{"formula": "GaSb (F-43m) with Be on 6.25% of the Ga sites (1.1×10²¹ cm⁻³)", "case": "periodic array of neutral dopants, at the undoped r2SCAN+rVV10 lattice, no spin-orbit coupling", "xc": "TASK on r2SCAN geometries", "remark": "the same calculation in HSE06 missed its lab check", "increase in the optical gap ΔEg,opt (undoped host, rigid bands, equal hole density) [eV]": 0.732, "m_opt (pristine host, rigid-band model, equal hole density) [m_e]": 0.334, "unscreened plasma energy of the undoped host in the rigid-band approximation at the same hole concentration [eV]": 2.13}
{"formula": "O at the Σ9 (221)[1-10] symmetric tilt grain boundary in bcc W", "case": "1.11 solute atoms per nm²", "xc": "PBEsol", "remark": "the same calculation in r2SCAN missed its lab check", "minimum segregation energy over all sites, relative to the most stable bulk W site (negative if bound) [eV]": -3.47}
{"formula": "Mg at the Σ3(110) twist GB in bcc Mo", "case": "sitting substitutionally on Mo positions, solute excess counted as 4.75 solute atoms per nm²", "xc": "r2SCAN + Landauer transport", "remark": "this method missed its lab check on pure metals' clean boundaries; the solute hardly binds there; the solute's site lies off the boundary plane; may not be converged", "RA_doped − RA_clean [fΩ m²]": 0.446, "resistance–area product (RA) [fΩ m²]": 1.21, "mean electron reflection probability [%]": 58.3, "Landauer conductance per unit area [×10¹⁵ S/m²]": 0.4829}
{"formula": "Ru(0001) with no preadsorbed species", "case": "band of the bend of CH bonded to two C and two Ru (mixed with the bend of CH bonded to two C and Ru; skeletal bend at CH bonded to two C and two Ru; the lower in wavenumber of 2 such; one mode per cell) at the reacting site before the step C5H5* → C5H4* + H* (earlier: Cp is adsorbed alone), 1.0 nm² supercell", "xc": "r2SCAN+rVV10", "remark": "not checked against measurements", "absolute IR intensity A per cell (E-field perpendicular to the surface) [km/mol]": 6.8}
{"formula": "the gas-phase dissociative ionization e⁻ + Ti(OMe)4(SMe2) → Ti(OMe)4⁺ + Me2S + 2 e⁻", "xc": "r2SCAN-D4//ωB97X-D3(BJ)", "remark": "not checked against measurements", "thermochemical threshold at 0 K [eV]": 8.89}
{"formula": "W2C", "sg": "No. 162", "case": "Pt diffusing by the vacancy mechanism, substitutional on the W site, paired with V_W", "xc": "PBEsol on r2SCAN geometries", "remark": "not checked against measurements; activation energies built on it missed their lab check", "Em (3D) [eV]": 2.96}
{"formula": "one Ta adatom on freestanding perfect 1H-WSe2 monolayer with the in-plane lattice expanded by 6% biaxially", "xc": "rev-vdW-DF2 on r2SCAN+rVV10 geometries", "remark": "not checked against measurements; a trap on the path costs more to leave; this method shows no barrier at that structure", "permeation barrier across the sheet, referenced to the landing site [eV]": -0.09}
{"formula": "indium zinc oxide (amorphous, 1 In per 2 Zn)", "case": "O atom (neighbours Zn at 1.99 Å (which has 4 O), In at 2.09 Å (6 O), In at 2.11 Å (5 O), In at 2.43 Å (6 O)), quenched, defect-free, sample ID 7, 1 eV broadening applied, energy calibrant: measured ZnO peak", "xc": "LAK with a full core hole on r2SCAN geometries", "remark": "such values missed their lab check; a learned potential made the glass", "onset energy of the oxygen K-edge NEXAFS spectrum at the 0.25 Mb level [eV]": 531.42, "O K-edge XAS centroid (528–548 eV) [eV]": 538.56, "O K-edge XAS peak position (1st of 3 peaks) [eV]": 534.4, "energy of the 2nd of 3 peaks in the O K-edge XANES [eV]": 538.0, "E_peak (O K-edge absorption, peak 3 of 3) [eV]": 545.2}